{"compound": "Sc3GaCN", "space_group": "No. 164", "method": "r2SCAN", "plasma frequency [eV]": 3.44, "root-mean-square Fermi velocity [×10⁵ m/s]": 4.02, "ρ_0λ product [×10⁻¹⁶ Ω m²]": 20.3, "minimum plasma energy ħω_p [eV]": 0.54, "maximum Drude plasma frequency [eV]": 4.19, "ρλ product along the best axis [×10⁻¹⁶ Ω m²]": 13.7}
{"compound": "TlBa3I2", "space_group": "No. 71", "method": "r²SCAN+rVV10", "plasma frequency [eV]": 1.97, "root-mean-square Fermi velocity [×10⁵ m/s]": 3.51, "ρ_0λ product [×10⁻¹⁶ Ω m²]": 48.9, "minimum plasma energy ħω_p [eV]": 1.14, "maximum Drude plasma frequency [eV]": 2.91, "ρλ product along the best axis [×10⁻¹⁶ Ω m²]": 25.6}